Computed values

At the DD-RSH-CAM level, Br on O's site in bixbyite In2O3 (Ia-3) shows a closest bromine–indium distance, charge state +1 of 2.46 Å and a magnitude of the Br displacement from its lattice site for defect charge +1 of 0.38 Å.